Computed values

pristine ruthenium (0001) substrate, Pt atom (in C9H15Pt; bonded to 8 C) of the adsorbed product of the step Pt(MeCp)Me3 → C9H15Pt* + H* (Pt(MeCp)Me3 dissociates at a C-H bond of the ring's methyl), adsorbed at a surface density of 0.99 × 10¹⁴ per cm² / r²SCAN ΔSCF on r²SCAN+rVV10 geometries (remark: not checked against measurements; the product may have lower forms; a charge-transfer final state, so the main line may lie higher; less sure for a transition metal in a compound) / core-level Pt 4f7/2 binding-energy shift (relative to Pt bonded to 8 C in gaseous Pt(MeCp)Me3, after adding the adsorbate-free surface's work function): -0.34 eV / final-state (screening) part of the Pt 4f7/2 shift (relative to Pt bonded to 8 C in gaseous Pt(MeCp)Me3, after adding the adsorbate-free surface's work function): -2.26 eV
bare (001) surface of C54-TiSi2, Pt atom (bonded to 4 C, and to 2 Si of the surface) of intact adsorbed Pt(MeCp)Me3, adsorbed at a surface density of 0.64 × 10¹⁴ per cm² / PBEsol ΔSCF on r²SCAN+rVV10 geometries (remark: not checked against measurements; the thin slab distorts; the surface is metastable, as it has a lower form; partly dissociated, with a bond stretched by over 18%; at best metastable, as a reacted form is lower; less sure for a transition metal in a compound) / core-level Pt 4f7/2 binding-energy shift (relative to Pt bonded to 8 C in gaseous Pt(MeCp)Me3, after adding the adsorbate-free surface's work function): -2.00 eV